Calculated properties

amorphous AlF3, reaction Al* + 3 F* + pyridine(g) → Al vacancy + AlF3(py)(g) (py = pyridine) at a top Al atom (originally bonded to 5 F), 1.39 nm² cell / rev-vdW-DF2//r2SCAN+rVV10 (remark: not checked against measurements; one site of one small amorphous model) / overall reaction energy, normalised to the number of atoms removed: 1.85 eV